Calculated properties

When SiF3I adsorbed on Si-terminated PtSi(011) (axes b < a < c) is calculated with rev-vdW-DF2 (remark: this method missed its lab check on binding energies), the ΔG_ads (harmonic approximation, 200 °C, 10 Pa) is 0.89 eV, the ΔG_ads (harmonic approximation, 300 °C, 10 Pa) is 1.13 eV and the ΔG_ads (harmonic approximation, 400 °C, 10 Pa) is 1.37 eV. We ran RPBE//rev-vdW-DF2 on Zn adatom on W(110) (remark: the same calculation in rev-vdW-DF2 missed its lab check on binding energies) and found that its ΔG_ads (harmonic approximation, 200 °C, 10 Pa) is -0.19 eV, its ΔG_ads (harmonic approximation, 300 °C, 10 Pa) is 0.01 eV and its ΔG_ads (harmonic approximation, 400 °C, 10 Pa) is 0.20 eV. We ran rev-vdW-DF2 on SiCl3CH2CHCH2 on Ni-terminated delta-Ni2Si(100) (axes b < a < c) (remark: this method missed its lab check on binding energies) and found that its ΔG_ads (harmonic approximation, 200 °C, 10 Pa) is -0.26 eV, its ΔG_ads (harmonic approximation, 300 °C, 10 Pa) is 0.04 eV and its ΔG_ads (harmonic approximation, 400 °C, 10 Pa) is 0.33 eV. When SiI2 adsorbed on Si-terminated IrSi(011) (axes b < a < c) is calculated with RPBE//rev-vdW-DF2 (remark: the same calculation in rev-vdW-DF2 missed its lab check on binding energies), the ΔG_ads (harmonic approximation, 200 °C, 10 Pa) is -0.95 eV, the ΔG_ads (harmonic approximation, 300 °C, 10 Pa) is -0.68 eV and the ΔG_ads (harmonic approximation, 400 °C, 10 Pa) is -0.40 eV. When AlH(N(CH3)2)2 adsorbed on the mixed Al/Ni termination of NiAl(110) is calculated with r²SCAN+rVV10//rev-vdW-DF2 (remark: the same calculation in rev-vdW-DF2 missed its lab check on binding energies), the ΔG_ads (harmonic approximation, 200 °C, 10 Pa) is -1.51 eV, the ΔG_ads (harmonic approximation, 300 °C, 10 Pa) is -1.20 eV and the ΔG_ads (harmonic approximation, 400 °C, 10 Pa) is -0.89 eV. We ran RPBE//rev-vdW-DF2 on TiI4 adsorbed on Al-terminated Al3Ti(110) (remark: the same calculation in rev-vdW-DF2 missed its lab check on binding energies) and found that its ΔG_ads (harmonic approximation, 200 °C, 10 Pa) is 0.34 eV, its ΔG_ads (harmonic approximation, 300 °C, 10 Pa) is 0.61 eV and its ΔG_ads (harmonic approximation, 400 °C, 10 Pa) is 0.89 eV. We ran optB88-vdW//rev-vdW-DF2 on SiH3Br on the Si-terminated (110) surface of Mo3Si (remark: the same calculation in rev-vdW-DF2 missed its lab check on binding energies; some starts fell apart, so it may be short-lived) and found that its ΔG_ads (harmonic approximation, 200 °C, 10 Pa) is -0.24 eV, its ΔG_ads (harmonic approximation, 300 °C, 10 Pa) is 0.02 eV and its ΔG_ads (harmonic approximation, 400 °C, 10 Pa) is 0.28 eV. We ran r²SCAN+rVV10//rev-vdW-DF2 on the Si-terminated HfSi(210) slab with SiH2I2 adsorbed (bulk axes b < c < a) (remark: the same calculation in rev-vdW-DF2 missed its lab check on binding energies; some starts fell apart, so it may be short-lived) and found that its ΔG_ads (harmonic approximation, 200 °C, 10 Pa) is -0.83 eV, its ΔG_ads (harmonic approximation, 300 °C, 10 Pa) is -0.56 eV and its ΔG_ads (harmonic approximation, 400 °C, 10 Pa) is -0.29 eV. We ran rev-vdW-DF2 on adsorbed CH3C(CH2)CH3 on Ir(111) (remark: this method missed its lab check on binding energies) and found that its ΔG_ads (harmonic approximation, 200 °C, 10 Pa) is 0.04 eV, its ΔG_ads (harmonic approximation, 300 °C, 10 Pa) is 0.32 eV and its ΔG_ads (harmonic approximation, 400 °C, 10 Pa) is 0.59 eV. We ran optB88-vdW//rev-vdW-DF2 on I adatom on N/Ti-terminated TiN(100) (remark: the same calculation in rev-vdW-DF2 missed its lab check on binding energies) and found that its ΔG_ads (harmonic approximation, 200 °C, 10 Pa) is -2.07 eV, its ΔG_ads (harmonic approximation, 300 °C, 10 Pa) is -1.87 eV and its ΔG_ads (harmonic approximation, 400 °C, 10 Pa) is -1.67 eV. We ran rev-vdW-DF2 on cyclic surface species [CH(SiI3)CHCHCHCH] on the Si termination of CoSi2(111) (remark: this method missed its lab check on binding energies) and found that its ΔG_ads (harmonic approximation, 200 °C, 10 Pa) is 0.44 eV, its ΔG_ads (harmonic approximation, 300 °C, 10 Pa) is 0.77 eV and its ΔG_ads (harmonic approximation, 400 °C, 10 Pa) is 1.09 eV. When the TiI3 adsorbate on a Si/Ti-terminated (131) slab of C54-type TiSi2 (bulk axes a < b < c) is calculated with rev-vdW-DF2 (remark: this method missed its lab check on binding energies), the ΔG_ads (harmonic approximation, 200 °C, 10 Pa) is -3.17 eV, the ΔG_ads (harmonic approximation, 300 °C, 10 Pa) is -2.88 eV and the ΔG_ads (harmonic approximation, 400 °C, 10 Pa) is -2.59 eV.